Computed values

According to DFT (PBEsol), the (100) surface of KAgSe (space group P4/nmm) (4.4 Å film) has an E_surf of 0.35 J m-2.

According to r2SCAN meta-GGA, a neutral sulfur antisite on the titanium site in InMnTiS3 (space group Cmcm) (36-atom cell, from the pure elements) (remark: not the ground state; doubtful) has a defect formation enthalpy ΔHf of 6.04 eV.

According to MACE-MPA-0 (machine-learned potential), a (110)-oriented double perovskite Ba2YOsO6 surface (11.8 Å film) (remark: not the ground state) has an E_surf of 1.16 J m-2.

At the r2SCAN meta-GGA level, Cs2Y2S3Te (space group P3m1) shows a volume of 31.4 Å³/atom.

At the DFT (PBEsol) level, a (101)-oriented Cr3B2 surface (space group P4/mbm) (5.1 Å film) (remark: doubtful) shows a vacuum work function of 4.23 eV.

At the DFT (PBEsol) level, Co4NiSi10 (space group I4/mmm) shows an electronic density of states near the Fermi level (within about 0.4 eV) of 0.296 states/eV per atom.

At the HSE06 hybrid DFT level, a rhodium-for-zinc substitution in chalcopyrite zinc silicon phosphide (space group I-42d) (1 in 8) shows a calculated HOMO-LUMO gap of 0.000 eV.

At the r2SCAN meta-GGA level, a (001)-oriented Ag6Al surface (space group C2/m) (6.3 Å film) shows a ⟨dNN⟩ of 2.746 Å, a separation of the film's two opposite outermost atomic planes of 5.072 Å and a closest atom–atom distance of 2.692 Å.

At the DFT (PBEsol) level, a (100)-oriented GdCuGa3 surface (space group I4mm) (6.1 Å film) shows a net spin moment of 1.42 Bohr magnetons per atom.

At the PET-OMAD-S (machine-learned potential) level, a (100)-oriented KInTe2 surface (space group I4/mcm) (12.8 Å film) shows an E_surf of 0.17 J m-2.

At the r2SCAN meta-GGA level, TaNbAu2 (space group Cmm2) shows an electronic density of states near the Fermi level (within about 0.2 eV) of 0.711 states/eV per atom and an average vF of 5.015 10⁵ m/s.

According to HSE06 hybrid DFT, a neutral niobium antisite on the hafnium site in Hf2NbC3 (space group I4/mmm) (30-atom cell) has an electronic density of states near the Fermi level (within about 0.4 eV) of 0.202 states/eV per atom.